Simulation summary

nickel at the Σ9 (114)[1-10] symmetric tilt grain boundary in bcc tungsten, solute concentration at the boundary of 1 atom/0.85 nm² by PBEsol (remark: the same calculation in r2SCAN missed its lab check) => segregation energy at the preferred site with respect to the substitutional position in bulk W (negative = exothermic) -1.62 eV